compound  case  functional  remark  thermochemical threshold Eth(0 K) [eV]
EI fragmentation Fe(C6H6)(C4H6) + e⁻ → [C6H6]⁺ + Fe(C4H6) + 2e⁻ (gas phase)  ligand: butadiene  ωB97M-V//ωB97X-D3(BJ)  not checked against measurements; the double hybrid and the other functionals disagree  10.73
the gas-phase dissociative electron attachment e⁻ + YEt2(NH2) → YEt(NH2) + C2H5⁻  -  B2GP-PLYP-D3(BJ)//ωB97X-D3(BJ)  not checked against measurements  3.01